DFT results

| Crystal | Method | log base 10 of the area-specific contact resistance in Ω cm² |
|---|---|---|
| Ga for Ge in plane 5 (site 3, with 1 Ge and 3 Si as neighbours) at a contact of amorphous Ti0.50(Si,Ge)0.50 on Si0.5Ge0.5, sample 13 | a tunnelling model on HSE06 + spin-orbit coupling | -9.34 |
| silicon contacted by amorphous Ti<sub>0.50</sub>Si<sub>0.50</sub> (sample 9) with B in place of Si at site 4 of plane 4 (4 neighboring Si atoms) | a tunnelling model on r²SCAN (VASP, relaxed) | -9.14 |
| P for Si in plane 5 (site 1, with 4 Si as neighbours) at a contact of amorphous Ti0.50Si0.50 on Si, sample 3 | a tunnelling model on r²SCAN (VASP, relaxed) | -9.56 |
| B substituting for Si in atomic plane 3 of the interface between amorphous Ti<sub>0.62</sub>(Si,Ge)0.38 and Si<sub>0.5</sub>Ge<sub>0.5</sub> (site 1, 4 Si nearest neighbours, sample 3) | a tunnelling model on r²SCAN (VASP, relaxed) | -9.24 |
| silicon contacted by amorphous Ti<sub>0.50</sub>Si<sub>0.50</sub> (sample 17) with Ga in place of Si at site 1 of plane 3 (4 neighboring Si atoms) | a tunnelling model on HSE06 + spin-orbit coupling | -9.17 |
| Se_Si at the a-Ti<sub>0.50</sub>Si<sub>0.50</sub>/Si contact (sample 3, plane 2, site 2, neighbours: 1 Ti, 4 Si) | a tunnelling model on HSE06 + spin-orbit coupling | -9.32 |
| P for Ge in plane 3 (site 4, with 3 Ge and 1 Si as neighbours) at a contact of amorphous Ti0.50(Si,Ge)0.50 on Si0.5Ge0.5, sample 4 | a tunnelling model on HSE06 + spin-orbit coupling | -9.24 |